First-principles data

When tricarbonyl(trimethylenemethane)ruthenium adsorbed on a full inhibitor layer of trimethoxy(propyl)silane (bound by Si(nPr)(OMe)3 → SiC6H15O3* + ½ H2; 1.8 per nm²), less one molecule per cell, on bare platinum(111) (1.67 nm² supercell) is calculated with r2SCAN+rVV10, the shortest adsorbate–surface Ru–Pt distance (Ru of the adsorbate, Pt of the surface) is 2.56 Å, the shortest adsorbate–surface C–Pt distance (C of the adsorbate, Pt of the surface) is 2.01 Å, the height of the precursor's Ru relative to the undisturbed layer's topmost non-H atom is -3.4 Å and the net Bader charge on the adsorbed molecule is -0.08 e.